DFT results

Pb3S2Te in No. 164 (ordering with P-3m1 symmetry, 17% of pairs unlike) was studied in mBEEF (remark: doubtful: it includes the strain energy of another functional's geometry), where its total energy with respect to the P-3m1 configuration with 33% unlike-atom pairs equals -1.183 meV per atom.
Sr2MgTe3 in P-3m1 (P3m1 order with 33% unlike pairs) was studied in PBEsol, where its total energy with respect to the P-3m1 configuration with 33% unlike-atom pairs equals 0.000 meV per atom.